Within MACE-MPA-0 (machine-learned potential), Ba2LaO6Ta (R-3, rhombohedral) (+1.5% uniaxial strain along [1-100]) is found to have an average volume per atom of 16.7 A^3/atom. Pd7Sn (Fm-3m, cubic) was studied in MACE-MPA-0 (machine-learned potential) (remark: without LO-TO splitting), where its highest optical phonon frequency at Γ equals 204 1/cm. Within r2SCAN meta-GGA, CuInPd4 (Cmmm, orthorhombic) is found to have a density of states within about 0.2 eV of the Fermi energy of 0.360 states/eV per atom, an arithmetic mean of the Voigt and Reuss shear moduli of 48.46 GPa, an E_VRH of 132.2 GPa, a ν_VRH of 0.364, a longitudinal wave velocity of the polycrystalline aggregate of 4.527 km/s and a v_t (polycrystal) of 2.093 km/s. Within MACE-MPA-0 (machine-learned potential), In6Nb3Rh4Sc3 (Amm2, orthorhombic) is found to have an arithmetic mean of the Voigt and Reuss shear moduli of 43.18 GPa, an E_VRH of 114.6 GPa, a ν_VRH of 0.327, a longitudinal wave velocity of the polycrystalline aggregate of 4.503 km/s, a v_t (polycrystal) of 2.282 km/s and a Θ_D (elastic) of 285.6 K. MgFePd6 (Cmcm) was studied in EAM (force field), where its v_t (polycrystal) equals 2.031 km/s and its Θ_D (elastic) equals 277.2 K. La5As4Sb (I4/mmm) (+1.5% biaxial strain in the (001) plane) was studied in DFT (PBEsol), where its density of states within about 0.2 eV of the Fermi energy equals 0.098 states/eV per atom, its elastic strain energy equals 6.870 meV per atom and its average in-plane stress (σ_xx + σ_yy)/2 (tensile > 0) equals 2.418 GPa. Within r2SCAN meta-GGA, Co3PdTe8 (C2/m, monoclinic) is found to have a density of states within about 0.4 eV of the Fermi energy of 0.441 states/eV per atom. TaTcIrAl (P-43m) was studied in LAK, where its average volume per atom equals 15.3 A^3/atom.